[ωB97M-V//ωB97X-D3(BJ)] loss of Cl⁺ from gas-phase SnCl2(NH2)⁺ leaving neutral SnCl(NH2) (remark: not checked against measurements): ΔE_diss(0 K) = 6.92 eV
[optB88-vdW//r²SCAN+rVV10] amorphous HfO2 with 6.7×10¹⁴ OH/cm², reaction O-[C4H12NSi]* + Hf(OtBu)4 → O-Hf(OtBu)3* + [C4H12NSi]OtBu (Hf(OtBu)4 = tetrakis(tert-butoxo)hafnium) at a full inhibitor layer of bis(dimethylamino)dimethylsilane (bound by SiMe2(NMe2)2 + H* → SiC4H12N* + C2H7N; 1.7 per nm²), simulation cell cross-section 1.19 nm² (remark: not checked against measurements; one patch of a glass that a learned potential made; the separated products may be too high): ΔE_r for non-interacting reactants going to non-interacting products = -0.61 eV
[DFT (r2SCAN)] Cu (Fm-3m), freestanding nanowire (growth direction [110], diameter 1.15 nm), 23 atoms per unit cell, T = 300 K, transport along the wire axis (remark: not checked against measurements): conductance in the ballistic limit = 14.5 G₀, area-specific ballistic conductance G_bal/A = 1.08 ×10¹⁵ S/m², Sharvin conductance per unit area relative to the bulk value = 0.920, electrical conductivity normalized to the bulk value for the same constant relaxation time = 0.809
[HSE06 on r²SCAN geometries] amorphous InGaZnO4, Zn atom (bonded to 5 O at 1.90 to 2.43 Å), defect-free, quenched sample 3 (remark: such values missed their lab check; a learned potential made the glass; the sign means little, as η is near 1): ⁶⁷Zn quadrupolar coupling constant C_Q = 40.7 MHz
[scalar-relativistic LDA] niobium–hafnium neutral-atom pair in isolation, ΔE = E_pair − ΣE_atom, lowest electronic state identified (remark: not checked against measurements): interaction energy at a separation of 0.8 Å = 581.0 eV, interaction energy at a separation of 0.9 Å = 346.4 eV, interaction energy at a separation of 1 Å = 207.7 eV
[B3LYP-D4/C-PCM] H3PO4-promoted aqueous-phase hydrolysis of the Si-O linkage in the Si(OH)3-OSiF3 cluster representing SiO2, associative attack at 1 molar etchant, with 3 more water molecules included explicitly (remark: this method missed its lab check): ΔG at 25 °C from the lower to the upper of the two points defining the ωB97M-V barrier = 68.3 kJ mol⁻¹
[ωB97M-V//ωB97X-D3(BJ)] Mo(CO)2(PF3) → Mo(CO)(PF3) + CO (gas phase) (remark: not checked against measurements; far from the other functionals; a ground state's spin is unsure): dissociation energy at 0 K = 2.46 eV
[ωB97M-V/SMD//B3LYP-D4 with 12 explicit outer waters plus a DLPNO-CCSD(T) correction found without them] aqueous equilibrium [VO2F2]⁻ + HF + H2O ⇌ [VOF3(OH)(H2O)]⁻ (remark: not checked against measurements, and ωB97M-V/SMD's mean absolute error on binding constants is 1.8 log units; a large T1 diagnostic): log K at 25 °C = -2.3
[DFT (r2SCAN)] Ir (Fm-3m), interstitial hydrogen paired with off-centre substitutional oxygen on the iridium site, 108-site supercell, H–O distance 2.06 Å, no shared host neighbors, H coordinated by 3 Ir and O by 3 Ir: relaxation volume difference ΔΩ_rel (pair minus sum of isolated defects) = -0.4 Å³, largest shift in position of any host atom = 0.12 Å, H Bader charge = -0.04 e, d_min(H-Ir) = 1.79 Å, O Bader charge = -0.81 e, d_min(O-Ir) = 1.99 Å
[RPBE//r²SCAN+rVV10] hydroxylated α-Al2O3(0001), with 15.3 bridging OH per nm², reaction O-H* + (O)2HfCl2* → (O)3HfCl* + HCl (later ligand exchange; following O-H* + HfCl4 → O-HfCl3* + HCl and then O-H* + O-HfCl3* → (O)2HfCl2* + HCl; the grafted Hf is bonded to two O and two OH of the surface), 1.37 nm² cell (remark: not checked against measurements): energy of reaction to the separated products = 0.73 eV, reaction energy to separated products at the most favourable site found = 0.70 eV, ΔE_r to the adsorbed product state, prior to desorption = 0.88 eV, product desorption energy = -0.16 eV
[r²SCAN+rVV10] phosphosilicate glass with one P to eight Si (modelled as Si32P4O74), one Kr atom (remark: not checked against measurements; the glass is a bond-switching model; in some cells the gas only turns or shifts at the saddle, or counted from a lower form of the glass): median E_a for permeation (highest transition state on the easiest route through the glass vs. the free gas, n = 5 cells) = 1.50 eV, permeation barrier including zero-point energy, from the gas phase to the top of the easiest path through the glass (median over 5 cells) = 1.51 eV, median diffusion barrier over 5 cells (highest point on the lowest-barrier path through the glass, relative to the lowest-energy site) = 1.70 eV, median ZPE-corrected diffusion barrier over 5 cells, from the most stable site to the highest point of the easiest path through the amorphous network = 1.71 eV
[hybrid DFT (HSE06)] O substituting for Te in free-standing monolayer 2H-WTe2 (remark: a lower bound, as the guest's own compounds aren't counted; not checked against measurements): defect formation energy in the neutral charge state, W-rich limit, O2 gas as the O reservoir = -1.87 eV, defect formation energy in the neutral charge state, Te-rich limit, O2 gas as the O reservoir = -1.67 eV
[CCSD(T)//PBE0-D3(BJ)] gas-phase reaction Hacac → CH3C(OH)CHCO + CH3, Hacac: acetylacetone (enol): enthalpy of reaction at 298 K = 369.1 kJ mol⁻¹
[HSE06 on r²SCAN geometries] amorphous Ga-Zn oxide (Ga:Zn = 5:1), O atom (of those within 4 Å) whose 1s level changes most at an O vacancy (charge +2) (remark: such values missed their lab check; a learned potential made the glass; some sites include a lasting rearrangement of the glass): mean absolute ¹⁷O NQCC (C_Q) of 7 oxygen sites = 5.10 MHz, smallest magnitude of C_Q = e²qQ/h for ¹⁷O among 7 sites = 3.57 MHz, max abs(C_Q) of ¹⁷O over 7 sites = 6.57 MHz, 1σ variation over 7 sites in the unsigned ¹⁷O NMR quadrupolar coupling C_Q = 1.23 MHz
[r²SCAN + a Boltzmann size-effect model] Ni2B (I4/mcm), (111) surface orientation, in-plane transport direction orthogonal to [10-1], no grain boundaries, purely diffuse surface scattering (remark: not checked against measurements; its bulk resistivity comes from a calculation that missed its lab check): square-wire resistivity at 295 K and 5 nm linewidth = 28.1 uOhm cm, square-wire resistivity at 295 K and 10 nm linewidth = 18.2 uOhm cm, square-wire resistivity at 295 K and 20 nm linewidth = 13.3 uOhm cm
[ωB97M-V//ωB97X-D3(BJ)] gaseous GaMe2(NHMe), name: dimethyl(methylamido)gallium: vertical IP = 8.44 eV
[DFT-PBEsol] zinc blende AlN with Zn on 4.17% of the cation sites and V on 2.08% of the cation sites, stress-free, one quasi-random Al45Zn2VN48 cell (remark: not checked against measurements): lattice parameter a = 4.387 Å
[RPA+rSE@PBEsol//r²SCAN+rVV10] TiCl4 adsorbed on H-terminated Ge(100)-(2×1) with one H per dimer atom, intact molecule, surface coverage 0.78 nm^-2 (remark: not checked against measurements): electronic adsorption energy ΔE_ads, exothermic negative = -0.59 eV
[rev-vdW-DF2] the reaction NH2N* → NHN* + H* on Ru(0001) (remark: not checked against measurements): reaction energy with each species adsorbed separately = 0.01 eV
[r²SCAN+rVV10] oxygen-deficient m-HfO2, S.G. P21/c, 4.69% of the oxygen sublattice vacant without charge compensation, Hf32O61 cell at its equilibrium lattice parameters (remark: not checked against measurements): smallest of the three pseudocubic lattice parameters = 5.081 Å, length of the middle pseudocubic axis = 5.185 Å, maximum pseudocubic lattice parameter = 5.231 Å
[ωB97M-V//r²SCAN+rVV10] amorphous SiO2 with 4.1 OH per nm², reaction O-H* + Si(nPr)(OMe)3 → O-Si(nPr)(OMe)2* + MeOH (Si(nPr)(OMe)3 = trimethoxy(propyl)silane), 1.45 nm² cell (remark: not checked against measurements; one patch of a glass that a learned potential made; the slab has a lower form): final-state energy with products adsorbed, relative to reactants at infinite separation = -1.31 eV, ΔE_r for non-interacting reactants going to non-interacting products = -0.91 eV, by-product desorption energy = 0.39 eV
[DD-r²SCAN] hexagonal GaN, Cd-for-Ga substitution paired with a vacancy on the N sublattice, M_tot = 0 μ_B at q = +2, M_tot = 1 μ_B at q = +1 (remark: one charge is never the lowest (negative U); such values missed their lab check): vertical emission energy for radiative capture of an electron by the defect in charge state +2 = 1.87 eV, vertical defect-to-conduction-band transition energy, initial charge +1 = 3.62 eV, vertical emission energy for radiative capture of a hole by the defect in charge state +1 = 0.07 eV, Franck-Condon photoionization energy for hole release from charge +2 = 1.82 eV
[RPBE ΔSCF on r²SCAN+rVV10 geometries] pristine tungsten (110) substrate, C atom (bonded to O and 2 C, and to W of the surface) of intact adsorbed acetone, at a coverage of 0.88/nm² (remark: not checked against measurements): core-level C 1s binding-energy shift (relative to C bonded to O and 2 C in gaseous acetone, after adding the adsorbate-free surface's work function) = -3.70 eV
[optB88-vdW//rev-vdW-DF2] reaction CN* → C* + N* on N/Ti-terminated TiN(100) (remark: not checked against measurements): reaction energy with each species adsorbed separately = 2.86 eV